DFT results

At the PBEsol level, Ti2W7 (space group #164) (remark: without LO-TO splitting) shows a highest-frequency Γ mode without LO–TO splitting of 294 cm^-1.
According to PBEsol, CdRuNiPb (space group F-43m) (remark: without LO-TO splitting) has a highest-frequency Γ mode without LO–TO splitting of 178 cm^-1.